Simulation summary

According to r2SCAN, Au self-diffusion along the Σ11 (113)[1-10] symmetric tilt grain boundary in fcc Au (remark: this method missed its lab check; may depend on the cell's width) has a change in diffusion activation energy from bulk to boundary (direction of lowest activation energy) of -0.33 eV. According to PBEsol, Mo self-diffusion along the Σ3 (112)[1-10] symmetric tilt grain boundary in bcc Mo (remark: the same calculation in r2SCAN missed its lab check; may depend on the cell's width) has a change in diffusion activation energy from bulk to boundary (direction of lowest activation energy) of -0.49 eV. At the RPBE level, Ga GB diffusion in fcc Al (along the Σ7 (321)[-111] symmetric tilt GB) (remark: the same calculation in r2SCAN missed its lab check; may depend on the cell's width) shows a change in diffusion activation energy from bulk to boundary (direction of lowest activation energy) of -0.40 eV and a minimum Qgb plus segregation energy, relative to lattice diffusion of -0.58 eV. At the r2SCAN level, Ir self-diffusion along the Σ5 (001) twist grain boundary in fcc Ir (remark: this method missed its lab check; may depend on the cell's width) shows a change in diffusion activation energy from bulk to boundary (direction of lowest activation energy) of -2.06 eV. According to RPBE, Mo self-diffusion along the coincidence interface of Mo(110) with Ru(0001) (matched at 15:16 surface cells, rotated by 24.7°, Ru strained by 3% and 0.9%) (remark: the same calculation in r2SCAN missed its lab check; an idealized interface; metastable, as the host can rebuild around the defect; may depend on the cell's width) has a change in diffusion activation energy from bulk to boundary (direction of lowest activation energy) of -1.02 eV.